Compound, Symmetry, System, Method, Remark, Result
a free-standing (100) film of 6 cation layers cut from polar orthorhombic (Pca21) HfO2, -, "polar axis c, with 1 × (O added as a peroxide) on each face per 25 Å² cell", HSE06 on r²SCAN+rVV10 geometries, not checked against measurements; the bare film is only metastable, "energy change from the bare film (per O added as a peroxide, taking up O2, negative if favorable) 0.277 eV; change in ionisation energy from the bare film (from the bulk band edge, mean of both faces) -0.20 eV"
amorphous ternary oxide containing gallium and zinc in a mole ratio of 5 to 1, -, "Zn atom (bonded to 4 O; 2.22 Å from the defect) at an O vacancy (charge +2; the missing O was bonded to 2 Ga and 1 Zn; nearest metals Zn at 2.2 Å, Ga at 2.4 Å, Ga at 2.9 Å, Zn at 3.3 Å and Ga at 3.3 Å)", r2SCAN, "not checked against measurements; a learned potential made the glass; includes a lasting rearrangement of the glass; without the cell's charged background, about 0.2 eV higher per unit of positive charge; with the core hole its sign may differ", initial-state Zn 1s binding-energy shift (relative to its element's mean in the defect-free film) 0.21 eV; initial-state Zn 1s binding-energy shift (relative to the same atom without the defect) 0.52 eV
H₃PO₄-mediated Ge–O bond scission in the GeO₂ model cluster Ge(OH)F₂-OGe(OH)₃ in water, -, "3 further explicit waters, etchant at 1 mol/L, associative path", PBE0-D3(BJ)/SMD//B3LYP-D4, this method missed its lab check, "Gibbs energy of the fourth intermediate relative to the separated reactants (adduct, 25 °C) -3.2 kJ/mol"
amorphous InGaZnO_x (In/Ga/Zn molar ratio 1/2/1), -, "O atom (neighbours Ga at 1.80 Å (which has 4 O), Zn at 1.96 Å (3 O), Ga at 2.07 Å (6 O); 2.69 Å from the defect) at an O vacancy holding two H (charge 0; as two H on metals; the missing O was bonded to 2 Ga and 1 Zn; nearest metals Ga at 1.7 Å, Zn at 2.6 Å, Ga at 2.6 Å, Ga at 3.1 Å and Ga at 3.1 Å)", r2SCAN, not checked against measurements; a learned potential made the glass; includes a lasting rearrangement of the glass; with the core hole its sign may differ, initial-state O 1s binding-energy shift (relative to its element's mean in the defect-free film) -0.40 eV; initial-state O 1s binding-energy shift (relative to the same atom without the defect) -1.20 eV
reaction AlH(N(CH3)2)2* → AlH(N(CH3)2)* + N(CH3)2* on Al/Cu-terminated θ-CuAl2(101), -, -, rev-vdW-DF2, this method puts whole depositions too far uphill, reaction energy (each species adsorbed separately) 0.11 eV
tetragonal P4mm BaTiO₃(001) ferroelectric capacitor with Pt(001) electrodes under short-circuit boundary conditions, -, "17 cation planes thick, ending in BaO, at -3% biaxial strain, fcc Pt strained to fit the film, abrupt single-domain model, at the interface that the polarization points away from", r²SCAN+rVV10, not checked against measurements, distance from the film's outermost cations to the electrode's first plane 2.78 Å; buckling of the electrode's first plane 0.43 Å; Bader charge of the nearer half of the electrode 0.24 e/nm²; mean Bader charge of the film's outermost O -1.15 e; greatest height of the film's O beyond its outermost cations 0.52 Å
gaseous Sc(OH)(OEt)2, -, name: diethoxo(hydroxo)scandium, ωB97M-V//ωB97X-D3(BJ), -, O 2p share of the orbital emptied by vertical ionization 75 %; C 2p share of the orbital emptied by vertical ionization 14 %; H 1s share of the orbital emptied by vertical ionization 6 %; root-mean-square radius of the orbital emptied by vertical ionization 2.2 Å
amorphous In-Zn oxide (In:Zn = 5:1), -, "O atom (bonded to 4 In at 2.14 to 2.22 Å) (the higher in coupling of 2 such), defect-free, quenched sample 3", r2SCAN, such values missed their lab check; a learned potential made the glass, quadrupole coupling C_Q of ¹⁷O 1.83 MHz; field-gradient asymmetry η 0.16
Ir-doped Cu(111)/bcc Ta(110) coincidence interface, -, "one solute atom per 0.78 nm², matched at 14:10 surface cells, rotated by 10.2°, Ta strained by 3.1% and -2.7%", r2SCAN, "not checked against measurements; an idealized interface, with no sites tried inside the Ta", segregation energy from a substitutional site in bulk Cu (negative if bound) (most stable site) -1.18 eV
"I_Se-doped wurtzite CdSe (P63mc, 6.25% of Se sites, 1.1×10²¹ cm⁻³)", -, "periodic array of neutral dopants, at the undoped r2SCAN+rVV10 lattice, no spin-orbit coupling", r2SCAN, the same calculation in HSE06 missed its lab check, calculated change in the band gap (undoped host with as many electrons in jellium) -0.033 eV; rise of the absorption edge (undoped host with as many electrons in jellium) 1.533 eV; optical effective mass (undoped host with as many electrons in jellium) 0.469 m_e; unscreened plasma energy (undoped host with as many electrons in jellium) 1.80 eV
amorphous SiO2 with 4.1 OH per nm², -, "etch step (*O)3SiF + HCl(g) + NH3(g) → (*O)2SiClF + *OH + NH3(g) (HCl breaking the Si-O back bond, with NH3 as the proton's relay), at the Si that starts bonded to F at 1.58, O at 1.60, O at 1.61 and O at 1.63 Å, whose 1.63 Å bond breaks, 1.45 nm² cell", HSE06-D3(BJ)//r²SCAN+rVV10 with a ωB97M-V cluster correction, "not checked against measurements; one patch of a glass that a learned potential made; one site of one small amorphous model; the reference surface relaxed to a lower form; the surface is metastable, as it has a lower form", "reaction energy (from the separated reactants to the separated products) -0.66 eV; reaction energy (from the separated reactants to the adsorbed products, before desorption) -1.55 eV; desorption energy of the gaseous product 0.88 eV"
cubic diamond (C), -, "substitutional gold, net spin 2 μB at charge +1 and 3 μB at charge 0", HISS, the spin is unsure; this method missed its lab check, transition level above valence band (+1/0) 1.92 eV; transition level below conduction band (+1/0) 4.10 eV
amorphous In-Ga-Zn oxide (In:Ga:Zn = 10:1:1), -, "O atom (bonded to 3 In; to 3 In and 1 Ga without the defect; 2.04 Å from the defect) at an O vacancy (charge +2; the missing O was bonded to 2 In and 2 Zn; nearest metals Zn at 2.2 Å, In at 2.3 Å, In at 2.5 Å, Zn at 2.5 Å and In at 3.4 Å)", HSE06 on r²SCAN geometries, such values missed their lab check; a learned potential made the glass, quadrupole coupling C_Q of ¹⁷O 5.90 MHz
bilayer of GaSe-type GaInS2 (S-In-Ga-S from the bottom) on GaSe-type GaInS2 (S-Ga-In-S from the bottom) sliding from AbbA BccB to AbbA CaaC stacking, -, "sites lettered from the bottom, anions in capitals", r²SCAN+rVV10, not checked against measurements, energy of a shear domain wall (Frenkel-Kontorova model) 0.653 eV/nm; energy of a tensile domain wall (Frenkel-Kontorova model) 1.093 eV/nm; width of a tensile domain wall (Frenkel-Kontorova model) 6.80 nm
clean (100) surface of TiN, -, "surface Ti atom (bonded to 5 N, and to C of the adsorbate; 0.1 Å below the adsorbate-free surface's top heavy atom) beside the adsorbed product of the step CCTBA → CO* + C11H10Co2O5* (CCTBA dissociates at its Co-C bond), coverage 0.86 per nm²", PBEsol ΔSCF on r²SCAN+rVV10 geometries, "its lab check passed, but had no case like this; the product may have lower forms", core-level Ti 2p3/2 binding-energy shift (relative to the substrate's own line) -0.10 eV
Ti₂AlC, "P6₃/mmc, No. 194", "vacancy-mediated migration of magnesium, on Al's site, paired with a vacancy of Al", r2SCAN, not checked against measurements, solute-vacancy binding energy (positive if they attract) 0.01 eV
the aqueous reaction S(O)2(OH)(OOH) + Ge(OH)2(GeH3)2 → H2SO4 + Ge(OH)2(GeH3)(OGeH3), -, "undissociated molecules at 1 mol/L in pure water, no explicit solvent", PBE0-D3(BJ)/SMD//B3LYP-D4, checked against only a few measurements, Gibbs energy of reaction at 25 °C -384.2 kJ/mol
gaseous RhH(hfac)I(CO), -, hfac: hexafluoroacetylacetonate, ωB97X-D3(BJ), -, dipole moment 2.22 D
Si₂Cl₆ on Si-terminated PtSi(011) (cell axes b < a < c) pre-covered with 5.1 F/nm², -, 1.58 nm² cell, rev-vdW-DF2, -, net Bader charge on the adsorbate 0.03 e; work function change on adsorption -0.15 eV; highest harmonic wavenumber of the adsorbate 593 cm-1
wurtzite AlN, -, "carbon–calcium complex (C_N–Ca_Al), charge -1, spin 1/2, about C3v symmetry, nucleus: N with 4 Al at 1.87 to 1.90 Å, 2.86 Å from the atom with the most spin, mean of 3 alike", PBEsol on HSE06 geometries, -, isotropic ¹⁴N hyperfine coupling a 7.33 MHz; axial ¹⁴N hyperfine coupling b (A∥ = a + 2b) 2.64 MHz; quadrupole coupling eQVzz/h of ¹⁴N 0.17 MHz; net spin on the atom (in its Voronoi cell) 0.051 electrons
slab of hexagonal wurtzite Al₀.₈₆B₀.₁₄N(0001) in contact on both sides with the W-terminated surface of short-circuited WN(0001) electrodes, -, "8 cation planes thick, ordered alloy with zigzag chains of the rarer cation, NiAs-type WN strained to fit the film, single domain", r²SCAN+rVV10, not checked against measurements; the electrode is strained by up to 5.5%; an interface reacted, out-of-plane polarization in the film's middle as a share of the bulk's 101 %
gaseous Ir(SiClF2)(CO)3, -, -, ωB97X-D3(BJ), -, dipole moment 4.12 D
"amorphous Si₄₄O₆₆ (SiOₓ, x = 1.5)", -, "reaction Si-Si + H2 → Si-H + H-Si of one molecule with one Si-Si bond, at one 2.36 Å bond picked for a low transition state, with the attacked Si bonded to 2 O and 2 Si, and the leaving Si to 2 O and 2 Si at angles of 97°, 115° and 117° to the bond", PBE0-D3(BJ) on r²SCAN+rVV10 geometries, the glass is a bond-switching model, "calculated gap of the cell at Γ (before the molecule comes) 4.58 eV; calculated gap of the cell at Γ (with the molecule beside it, before it reacts) 4.67 eV; calculated gap of the cell at Γ (in the product) 4.96 eV"
"bare CoSi2(111), ending in a Si-Co-Si trilayer", -, "surface Si atom (bonded to 3 Co and 2 Si, and to Cl and W of the adsorbate; level with the adsorbate-free surface's top heavy atom; one of 2 alike) beside intact adsorbed WCl5, coverage 0.91 per nm²", PBEsol ΔSCF on r²SCAN+rVV10 geometries, "its lab check passed, but had no case like this; may be in another magnetic state; at best metastable, as a reacted form is lower", "core-level Si 2p3/2 binding energy (from the Fermi level, calibrated to one measured line) 99.62 eV; core-level Si 2p3/2 binding-energy shift (relative to the substrate's own line) 0.04 eV"